{"compound": "α-cristobalite SiO2(101) with 4.9 single silanols per nm²", "system": "band of the O-H stretch of hydrogen-bonded OH bonded to Si (the higher in wavenumber of 2 such; one mode per cell) at the reacting site after the step O-SiMe3* + SiH2(NEt2)2 → O-SiH2(NEt2)* + SiMe3(NEt2) (earlier: SiMe3(NMe2) binds at O-H and loses NMe2 as HNMe2), 1.6 nm² cell", "method": "r²SCAN+rVV10", "remark": "such values missed their lab check in r2SCAN+rVV10; the product may have lower forms; rough for a hydrogen-bonded group", "anharmonic wavenumber estimated from a Morse potential [cm-1]": 3342}